Calculated properties

formula	space group	expt.	theory	computed Eg [eV]
Tl2MnSnS4	I-42m	-	HSE06 hybrid DFT	1.48
V4AlMo3	Fmmm	-	r2SCAN+rVV10	0.00
BaCdF4	Cmc21	-	DD-r2SCANH	8.87
tetragonal NaBr	No. 136	NaBr (rock-salt, Fm-3m): band gap 7.5 eV (approximate)	HSE06 hybrid DFT	5.35